DFT results

When the Ti–H complex (Ti_Hf–H_i) in ferroelectric orthorhombic hafnium(IV) oxide is calculated with hybrid DFT (HSE06), the net spin moment (charge +2) is 1 μB, the net spin moment (charge +1) is 0 μB, the net spin moment (charge 0) is 1 μB, the net spin moment (charge -2) is 1 μB and the net spin moment (charge -3) is 2 μB.